GGA-PBEsol gives a single Fe adatom on Mg(0001) (remark: the same calculation in r2SCAN+rVV10 missed its lab check on metal adatoms) an adatom adsorption energy E_ads (gas-phase atom as zero, negative if bound) of -2.505 eV.

r²SCAN+rVV10 gives one Zn adatom on H-terminated Ru(0001) with H in every fcc hollow (remark: this method missed its lab check on metal adatoms) an adatom adsorption energy E_ads (gas-phase atom as zero, negative if bound) of -0.703 eV.